Crystal & Symmetry & Theory & Result \\
\hline
AlF6NaSr & P312 & PET-MAD-S 1.6 (machine-learned potential) & elastic constant C44 40.68 GPa; ν (Hill average) 0.306; longitudinal wave velocity of the polycrystalline aggregate 5.460 km/s; speed of sound (shear waves, polycrystal) 2.887 km/s; Θ_D (elastic) 399.0 K \\
Mg2Zn3S2Se3 & R3m & PET-OMat-S (machine-learned potential) & elastic constant C44 19.42 GPa; ν (Hill average) 0.313; longitudinal wave velocity of the polycrystalline aggregate 4.700 km/s; speed of sound (shear waves, polycrystal) 2.452 km/s; Θ_D (elastic) 285.3 K \\
YGaH6 & R-3m & PET-MAD-S 1.6 (machine-learned potential) & elastic constant C44 12.31 GPa; ν (Hill average) 0.301; longitudinal wave velocity of the polycrystalline aggregate 4.470 km/s; speed of sound (shear waves, polycrystal) 2.386 km/s; Θ_D (elastic) 393.7 K \\
As2Ge2TiZr & P4mm & MACE-MPA-0 (machine-learned potential) & elastic constant C44 37.87 GPa; ν (Hill average) 0.280; longitudinal wave velocity of the polycrystalline aggregate 5.441 km/s; speed of sound (shear waves, polycrystal) 3.009 km/s; Θ_D (elastic) 384.0 K \\
Ga2Al2AsSb3 & P3m1 & PET-OMat-S (machine-learned potential) & elastic constant C44 24.04 GPa; ν (Hill average) 0.254; H_V (empirical estimate) 4.282 GPa; longitudinal wave velocity of the polycrystalline aggregate 4.330 km/s; speed of sound (shear waves, polycrystal) 2.486 km/s; Θ_D (elastic) 268.6 K \\
CaAl2TiO6 & R-3 & PET-OMat-S (machine-learned potential) & elastic constant C44 31.71 GPa; ν (Hill average) 0.278; longitudinal wave velocity of the polycrystalline aggregate 7.930 km/s; speed of sound (shear waves, polycrystal) 4.397 km/s; Θ_D (elastic) 635.4 K \\
CdGaSbSe & R3m & GGA-PBEsol & elastic constant C44 19.43 GPa; ν (Hill average) 0.305; longitudinal wave velocity of the polycrystalline aggregate 3.851 km/s; speed of sound (shear waves, polycrystal) 2.038 km/s; Θ_D (elastic) 222.8 K \\
BeCd3Te4 & I-42m & PET-OMAD-S (machine-learned potential) & elastic constant C44 24.16 GPa; ν (Hill average) 0.321; longitudinal wave velocity of the polycrystalline aggregate 3.394 km/s; speed of sound (shear waves, polycrystal) 1.741 km/s; Θ_D (elastic) 185.5 K \\
Al2PtTi & P4/mmm & PET-OMAD-S (machine-learned potential) & elastic constant C44 88.15 GPa; ν (Hill average) 0.311; longitudinal wave velocity of the polycrystalline aggregate 5.241 km/s; speed of sound (shear waves, polycrystal) 2.744 km/s; Θ_D (elastic) 372.1 K \\
CdInSbSe & R3m & PET-OMAD-S (machine-learned potential) & elastic constant C44 16.83 GPa; ν (Hill average) 0.309; longitudinal wave velocity of the polycrystalline aggregate 3.506 km/s; speed of sound (shear waves, polycrystal) 1.843 km/s; Θ_D (elastic) 194.3 K \\
Ir3LaRh2 & P6/mmm & PET-OMat-S (machine-learned potential) & elastic constant C44 71.84 GPa; ν (Hill average) 0.339; longitudinal wave velocity of the polycrystalline aggregate 4.494 km/s; speed of sound (shear waves, polycrystal) 2.220 km/s; Θ_D (elastic) 283.9 K \\
ordered Mg0.75Hg0.25Se & P-43m & GGA-PBEsol & elastic constant C44 21.56 GPa; ν (Hill average) 0.363; longitudinal wave velocity of the polycrystalline aggregate 3.861 km/s; speed of sound (shear waves, polycrystal) 1.793 km/s; Θ_D (elastic) 200.8 K \\
Cd3Pt4Zn & I4/mmm & PET-OMAD-S (machine-learned potential) & elastic constant C44 67.39 GPa; ν (Hill average) 0.356; longitudinal wave velocity of the polycrystalline aggregate 3.914 km/s; speed of sound (shear waves, polycrystal) 1.851 km/s; Θ_D (elastic) 246.0 K \\
BCHf2 & I4_1/amd & SevenNet-l3i5 (machine-learned potential) & elastic constant C44 93.75 GPa; ν (Hill average) 0.242; longitudinal wave velocity of the polycrystalline aggregate 5.751 km/s; speed of sound (shear waves, polycrystal) 3.353 km/s; Θ_D (elastic) 468.1 K \\
Hg3SeTe3Zn & R3m & PET-OMat-S (machine-learned potential) & elastic constant C44 13.25 GPa; ν (Hill average) 0.320; longitudinal wave velocity of the polycrystalline aggregate 2.839 km/s; speed of sound (shear waves, polycrystal) 1.461 km/s; Θ_D (elastic) 151.0 K \\
B6GaHf2 & P6/mmm & MACE-MPA-0 (machine-learned potential) & elastic constant C44 116.9 GPa; ν (Hill average) 0.239; longitudinal wave velocity of the polycrystalline aggregate 6.537 km/s; speed of sound (shear waves, polycrystal) 3.830 km/s; Θ_D (elastic) 588.5 K \\